Simulation summary

Formula	Symmetry	Case	Functional	Result
Nb-Mo-Al compound Nb₂MoAl	Pm3̄m, No. 221	-	PET-MAD-S 1.6 (machine-learned potential)	bulk elastic modulus 158 GPa
sodium zinc bromide Na₂ZnBr₄	Cmmm, No. 65	+2% biaxial strain in the (001) plane, other dimensions held	PBEsol	elastic strain energy 1.821 meV/atom; mean in-plane stress (negative in compression) 0.660 GPa